First-principles data

At the LAK on r2SCAN geometries level, a Zn atom (bonded to 3 O; to 4 O without the defect; 1.85 Å from the defect) at an O vacancy with one H 2.3 Å away (charge -1; as H on metal; the missing O was bonded to 1 In and 3 Zn; the metals nearest to the vacant site are In at 1.5 Å, Zn at 1.7 Å, Zn at 1.9 Å, Zn at 2.4 Å and Zn at 3.4 Å) in non-crystalline In-Zn oxide of metal composition In:Zn = 1:1 (remark: such values missed their lab check; a learned potential made the glass; it may ionize in a larger cell; metals trap two of the electrons, and in HSE06 such forms are almost never as stable as charge +1) shows a C_Q(⁶⁷Zn) of 21.6 MHz.